Calculated properties

RbK2ScCl6 (R-3) (+1.5% uniaxial strain along [11-20], other dimensions held) was studied in DD-PBE0, where its calculated direct gap E$_g$,dir equals 8.243 eV. InGa5AlAs7 (R3m) was studied in r²SCAN0+SOC, where its calculated direct gap E$_g$,dir equals 1.912 eV. Within HISS, PbSr$_4$Te$_5$ (I4/m, No. 87) is found to have a calculated direct gap E$_g$,dir of 2.542 eV. Within HSEsol, PbBaS$_2$ (Pm, No. 6) (cell parameters taken from BaSnS$_2$) is found to have a calculated direct gap E$_g$,dir of 1.849 eV. K$_2$TeO$_3$ (P321, No. 150) was studied in hybrid DFT (HSE06), where its calculated direct gap E$_g$,dir equals 4.913 eV. Within DFT (r2SCAN), MgHg2S3 (Cc) is found to have a calculated direct gap E$_g$,dir of 1.032 eV. Cd3HgTe4 (R3m) (+0.75% uniaxial strain along [1-100]) was studied in GW (G0W0@HSE06), where its calculated direct gap E$_g$,dir equals 1.029 eV. In the lab, Cd0.75Hg0.25Te (alloy, F-43m) shows an optical gap of 1.15 eV (film, electrodeposited as x = 0.72, annealed at 300 C with Hg loss, optical absorption). Within GW (G0W0@r²SCAN), Al$_2$GaAs$_3$ (I-4m2, No. 119) (pressurized to 1 GPa) is found to have a calculated direct gap E$_g$,dir of 2.300 eV.